DFT results

Compound  Symmetry  System  Method  Density of states within about 0.4 eV of the Fermi level [states/eV per atom]  Spin polarisation near the Fermi level [%]  Largest spin moment on one atom [μB]
CrGaAl₂  I4/mmm  substitutional titanium impurity at the chromium site (TiCr), substitution level 1/8  SOGGA11  0.468  4.10  1.592